Computed values

| crystal | space group | method | formation energy from the elements [eV atom⁻¹] | measured |
|---|---|---|---|---|
| cubic Cr4InS8 | F-43m | r²SCAN | -0.93 | - |
| Ca2(O2)Cl2 | C2/m | r²SCAN | -2.43 | - |
| monoclinic CoNiSm2O6 | P21/c | r2SCAN+U | -2.53 | - |
| LaPdBi | F-43m | HSE06 | -1.22 | - |
| monoclinic Mn5NaBr12 | C2/m | r2SCAN+U+rVV10 | -1.23 | - |
| orthorhombic AlSc3Si2 | Cmcm | r²SCAN | -0.73 | - |
| chalcopyrite BeSiSb2 | - | HSE06+D3 | 0.06 | - |
| Sc3TaRu4 | Im-3m | r²SCAN | -0.65 | - |
| rhombohedral Sn2Au7Rb4 | R-3m | r²SCAN | -0.39 | - |
| Magnéli phase V4O7 | - | r2SCAN+U | -2.51 | formation enthalpy -631 kcal/mol (298 K) |
| cubic Cs2MnFeC6N6 | Fm-3m | r²SCAN | -0.28 | - |
| cubic Mn23Th6 | Fm-3m | r²SCAN | -0.04 | - |